| crystal | symmetry | theory | result | measured |
|---|---|---|---|---|
| Li2CaLuMgGaN4 | P2_1/m | r²SCAN | ρ_calc 5.42 g cm⁻³; signed distance to the hull of all other phases (positive above) 40 meV atom⁻¹; E_coh per atom 4.37 eV atom⁻¹ | - |
| Y3Bi5O12 | I213 | r2SCAN+U | ρ_calc 7.56 g cm⁻³; signed distance to the hull of all other phases (positive above) 81 meV atom⁻¹ | - |
| Ac3SbP2 | Immm | r2SCAN+rVV10 | ρ_calc 7.11 g cm⁻³; signed distance to the hull of all other phases (positive above) 42 meV atom⁻¹; E_coh per atom 5.18 eV atom⁻¹ | - |
| SnV16S24 | P-1 | r²SCAN | ρ_calc 3.82 g cm⁻³; E_coh per atom 4.84 eV atom⁻¹ | - |
| zinc-blende GaSb | - | r2SCAN+rVV10 | ρ_calc 5.59 g cm⁻³; signed distance to the hull of all other phases (positive above) -206 meV atom⁻¹; E_coh per atom 3.12 eV atom⁻¹ | density 5.6137 g/cm³ (single crystal, 298 K), cohesive energy 138.4 kcal/mol (sphalerite, heat of atomization from formation and evaporation heats) |
| CuZn6AlSe8 | F-43m | r2SCAN+rVV10 | ρ_calc 5.20 g cm⁻³; signed distance to the hull of all other phases (positive above) 23 meV atom⁻¹; E_coh per atom 3.26 eV atom⁻¹ | - |
| Ho2MgGeO6 | Pmc2_1 | HSE | ρ_calc 7.04 g cm⁻³; signed distance to the hull of all other phases (positive above) 51 meV atom⁻¹ | - |
| YWO4 | Cmmm | r2SCAN+U | ρ_calc 7.13 g cm⁻³; signed distance to the hull of all other phases (positive above) 74 meV atom⁻¹ | - |